## decomposition Pt(CH2CHCH2)2* → Pt(CH2CHCH2)(CH2CHCH)* + H* over Si-terminated PtSi(011), indexed with b < a < c
r²SCAN+rVV10//rev-vdW-DF2 results
remark: the same calculation in rev-vdW-DF2 missed its lab check; the barrier may be too low, as DFT didn't follow the whole path
activation energy (E_a) relative to the adsorbed reactant state: 1.00 eV
transition-state level on the energy profile, with the gas-phase reactant as zero: -3.45 eV

## elementary step CH3NCH* → CH3N* + CH* on TiN(100) with mixed N/Ti termination
rev-vdW-DF2 results
carbon-nitrogen distance in the activated complex (bond being broken): 2.24 Å
abs(ν_imag) at the TS, rigid slab: 118 cm^-1
transition-state net Bader charge of the adsorbate: -0.59 e
ΔE_ZPE‡ for the forward reaction: -0.06 eV